DFT results

adsorbate-free Al (111) facet, surface Al atom (bonded to 8 Al, and to 2 O of the adsorbate; 0.2 Å above the adsorbate-free surface's top heavy atom) beside reacted dicobalt hexacarbonyl tert-butylacetylene (rearranged), surface coverage 0.91 nm⁻² by PBEsol ΔSCF on r2SCAN+rVV10 geometries (remark: its lab check passed, but had no case like this; other products may be lower) → Al 2p3/2 core-level binding energy (CLBE, Fermi-level reference, aligned to one measured peak) 73.61 eV, Al 2p3/2 CLS relative to the substrate component 0.96 eV